Computed values

At the DFT (PBEsol) level, Sn2TeS (P4/mmm) shows a frequency of the lowest Γ-point optical mode (negative values denote imaginary frequencies) of -96.83 cm⁻¹.
At the PET-MAD-S 1.6 (machine-learned potential) level, orthorhombic PNbSe4 (Cmmm) shows a frequency of the lowest Γ-point optical mode (negative values denote imaginary frequencies) of -123.9 cm⁻¹.
According to MACE-MPA-0 (machine-learned potential), rhombohedral Zr7Pb2O16 (R-3) has a frequency of the lowest Γ-point optical mode (negative values denote imaginary frequencies) of 38.62 cm⁻¹.
At the r2SCAN+D3(BJ)-ATM level, WSSe (Pm) shows a frequency of the lowest Γ-point optical mode (negative values denote imaginary frequencies) of 21.43 cm⁻¹, an average electronic part of the relative permittivity of 11.13 and a zero-frequency electronic refractive index (directional average) of 3.336.
At the DFT (PBE) level, monoclinic ScLaSi2O7 (C2) (at the lattice parameters of LuScSi2O7) shows a frequency of the lowest Γ-point optical mode (negative values denote imaginary frequencies) of 56.01 cm⁻¹.
According to DFT (PBEsol), SiGe (Pmma) has a frequency of the lowest Γ-point optical mode (negative values denote imaginary frequencies) of 92.39 cm⁻¹.
At the DFT (PBEsol) level, cubic Cu2Ni (Fm-3m) shows a frequency of the lowest Γ-point optical mode (negative values denote imaginary frequencies) of 190.6 cm⁻¹.
According to GFN1-xTB (tight binding), a sheet of ZrS2 has a frequency of the lowest Γ-point optical mode (negative values denote imaginary frequencies) of 124.0 cm⁻¹.